Computed values

HSE06 hybrid DFT predicts that BaCrS2 (space group P4/nmm) has a computed band gap of 1.10 eV.
HSE06 hybrid DFT predicts that TlSnF3 (space group No. 9) has a computed band gap of 3.90 eV.
anisotropic Eliashberg theory in PBEsol predicts that Li2PdH3 (space group No. 71) has a superconducting temperature by anisotropic Eliashberg theory of 14.3 K.
self-consistent phonons (a learned potential corrected by PBEsol, on DFT's structure as the potential relaxed it when warm) gives Ba2NF (space group Pmmn) (temperature: 300) a lowest static frequency in the superlattice at 300 K by SCPH in a potential corrected to PBEsol of -12 cm⁻¹, a static frequency of the softest mode that doubles the cell at 300 K by SCPH in a potential corrected to PBEsol of 12 cm⁻¹, a static frequency of the lowest optical mode at Γ at 300 K by SCPH in a potential corrected to PBEsol of -12 cm⁻¹, a static frequency of the lowest optical mode at Γ, if it's polar, at 300 K by SCPH in a potential corrected to PBEsol of -12 cm⁻¹, an anharmonicity σ at 300 K by SCPH as relaxed by a learned potential corrected to PBEsol of 0.40 and a volume at 300 K by SCPH in a potential corrected to PBEsol of 22.64 Å³ per atom.
Boltzmann equation in PET-MAD, on a structure that the potential relaxed and DFT didn't predicts that La(CN2)F (space group Cmcm) (temperature: 300) has a mean lattice thermal conductivity at 300 K by the Boltzmann equation in a learned potential of 2.61 W/(m K), a lattice thermal conductivity in its best direction at 300 K by the Boltzmann equation in a learned potential of 2.89 W/(m K), a lattice thermal conductivity in its worst direction at 300 K by the Boltzmann equation in a learned potential of 2.07 W/(m K), a ratio of the best direction's lattice thermal conductivity to the worst's at 300 K by the Boltzmann equation in a learned potential of 1.40, a mean lattice thermal conductivity with one isotope of each element at 300 K by the Boltzmann equation in a learned potential of 2.61 W/(m K) and a mean width of the phonons, as a share of their frequency, at 300 K by the Boltzmann equation in a learned potential of 3.9 %.
r2SCAN meta-GGA predicts that Li6TlGe (space group No. 123) has a net magnetic moment of 0.00 μB/atom.
HSE06 hybrid DFT predicts that Sr2(S2O7)(SO4) (space group No. 1) has a computed band gap of 7.62 eV.
r2SCAN meta-GGA gives thallium indium diselenide (TlInSe2) (space group No. 166) a density of 7.27 g/cm³, an energy above competing phases of 25 meV/atom and a cohesive energy of 3.04 eV/atom. Experiment gives TlInSe2 (tetragonal, I4/mcm) a density of 7.18 g/cm³ (single crystal, 293 K).